| Compound | Space group | Functional | d ln μ/d ln V of the magnetic moment μ | Inverse volume compressibility [GPa] |
|---|---|---|---|---|
| intermetallic LaFe4Al8 | I4/mmm, no. 139 | r2SCAN meta-GGA | 1.39 | 106 |
| intermetallic LaYBi | P4/nmm, no. 129 | r2SCAN+rVV10 | 1.19 | 55.7 |
| chromium manganese iridium nitride Cr2MnIrN | Pmm2, no. 25 | r2SCAN meta-GGA | 1.24 | 172 |
| Ti2AuZn | P4/mmm | r2SCAN meta-GGA | 0.87 | 134 |
| intermetallic Ti5Mn4Ga | P4/mmm, no. 123 | r2SCAN meta-GGA | 5.20 | 107 |
| intermetallic FeRh5 | Cmmm, no. 65 | r2SCAN meta-GGA | 0.62 | 254 |
| barium bismuth iron oxide Ba3BiFe2O9 | P-3m1, no. 164 | r2SCAN+U | 0.15 | 143 |
| intermetallic Fe7Co | Cmmm, no. 65 | r2SCAN meta-GGA | 0.49 | 187 |
| Mn3CoB4 | Pm | r2SCAN meta-GGA | 1.26 | 254 |
| intermetallic Sc4CoAg3 | P4/mmm, no. 123 | r2SCAN meta-GGA | 1.32 | 90.7 |
| Ag2(BF4)F2 | Pmc21 | r2SCAN meta-GGA | 0.01 | 41.4 |
| calcium chromium boride CaCr2B6 | Immm, no. 71 | r2SCAN meta-GGA | 5.01 | 184 |